Calculated properties

monoclinic RbB2F7 (space group P2, monoclinic) was studied in r²SCAN+rVV10, where its density equals 2.58 g/cm³ and its cohesive energy equals 5.12 eV/atom.
Within r²SCAN+rVV10, orthorhombic Ta7B4C4 (space group Immm, orthorhombic) is found to have a net moment of 0.00 μB/atom.